DFT results

## Zn4SeSPo2 (space group I-4), +1% uniaxial strain along [110]
PBEsol results
lowest ω_opt(Γ) (< 0 if imaginary): 48.72 1/cm

## KHI2 (space group #140), (001) biaxial strain, ε = +1.5%
r²SCAN results
(001) out-of-plane strain: -1.145 %

## SrNiCuSi (space group R3m), on the lattice of SrNiCuGa
r2SCAN-L results
density of states N(E) averaged over approximately EF ± 0.2 eV: 0.515 states/eV per atom
avg. Fermi velocity vF: 4.994 10⁵ m/s

## SnBrI3 (space group P21)
HSE06+D3(BJ) results
remark: doubtful
mh* (harmonic average over directions): 1.123 m₀

## CsCuC2 (space group #123)
PBEsol results
lowest ω_opt(Γ) (< 0 if imaginary): 27.37 1/cm

## Cd2SnO4 (space group Pbam), +2.4% shear strain between [001] and [010]
PBEsol results
lowest ω_opt(Γ) (< 0 if imaginary): 73.60 1/cm

## AlBNP (space group #25), (010) biaxial strain, ε = -1%
HSE06 results
cell volume per atom: 10.9 Å³/atom

## B19 TiAu martensite, (001) biaxial strain, ε = +1.5%
PBEsol results
remark: doubtful: the average over energy may be far from the value at the Fermi level itself, and can even change the other way
density of states N(E) averaged over approximately EF ± 0.2 eV: 1.016 states/eV per atom

## MgPbHg2S4 (space group I-42m)
PBEsol results
static εr: 15.0

## Li6PO5I (space group #216)
r²SCAN results
calculated lowest direct bandgap: 6.242 eV

## HfRuCoGa (space group #216)
HSEsol results
K0: 223 GPa

## La4AlGa3 (space group #8), (001) biaxial strain, ε = -2%
r²SCAN results
length of lattice vector a: 9.069 Å
b-axis length: 8.366 Å
c-axis lattice parameter: 6.293 Å
calculated density: 5.907 g cm⁻³
average distance from each atom to its closest neighbor: 2.894 Å
minimum first-shell distance around Ga: 2.584 Å

## InAl4Sb5 (space group #8), lattice fixed to that of GaAl4Sb5
PBEsol results
remark: doubtful
orientationally averaged electronic relative permittivity εr,∞: 12.36
mean long-wavelength refractive index: 3.515

## Mg4NiRh (space group Cmmm), -2% biaxial strain in the (010) plane
r²SCAN results
lowest ω_opt(Γ) (< 0 if imaginary): 138.4 1/cm

## Na4H2O2BrCl (space group #6)
r²SCAN results
calculated lowest direct bandgap: 4.373 eV

## BaHf2As2 (space group I4/mmm)
PBEsol results
K0: 58 GPa

## LaRhGe (space group I41md)
PBEsol results
cell volume per atom: 22.0 Å³/atom

## GeSi3 (space group #148), (0001) biaxial strain, ε = -0.5%
Tersoff (force field) results
cell volume per atom: 18.8 Å³/atom

## TiZrV2Si2 (space group #107)
HSE06 results
formation enthalpy: -0.80 eV per atom

## RuPt2Li (space group #123), lattice fixed to that of RuPt2Au
r²SCAN results
average distance from each atom to its closest neighbor: 2.723 Å
Li-site bond length averaged over the 12 nearest neighbours: 2.859 Å

## YMnSi (space group #129)
SevenNet-l3i5 (machine-learned potential) results
remark: without LO-TO splitting
highest Γ-point phonon frequency: 356 1/cm

## L12 Pt3Ti
PBEsol results
avg. Fermi velocity vF: 2.447 10⁵ m/s

## WAlS4 (space group #65), shear strain of +1.8% between the [100] and [001] directions
MACE-MPA-0 (machine-learned potential) results
strain energy: 1.070 meV/atom
shear stress: 0.993 GPa

## Ti3RuCoCu (space group P4mm)
HSE12 results
density of states N(E) averaged over approximately EF ± 0.4 eV: 0.487 states/eV per atom

## In3B2AsSb4 (space group R3m)
r²SCAN results
formation enthalpy: 0.20 eV per atom

## IrPt3Rh4 (space group #166), under 3 GPa pressure
PET-OMat-S (machine-learned potential) results
lowest ω_opt(Γ) (< 0 if imaginary): 99.79 1/cm

## LiO8 (space group Cm), at 3 GPa
rev-vdW-DF2 results
density of states N(E) averaged over approximately EF ± 0.2 eV: 0.285 states/eV per atom

## ScLa2 (space group I4/mmm)
r²SCAN results
cell volume per atom: 32.9 Å³/atom

## Pd3Ag3Sn2 (space group #187)
r²SCAN results
formation enthalpy: -0.21 eV per atom

## LuTiNO2 (space group #24)
TASK results
calculated electronic band gap: 2.03 eV

## BaPt3Cu2 (space group P6/mmm)
PBEsol results
single-crystal elastic constant C33: 247.7 GPa
single-crystal elastic constant C44: 62.84 GPa
direction-averaged ωp: 3.546 eV
in-plane Drude plasma frequency: 3.554 eV
unscreened plasma frequency along c: 3.530 eV
product of resistivity and electron mean free path, averaged over directions: 19.97 10⁻¹⁶ Ω m²

## HfZr4S3Se7 (space group #156), uniaxially strained by +3% along [11-20]
r2SCAN+rVV10 results
cell volume per atom: 25.1 Å³/atom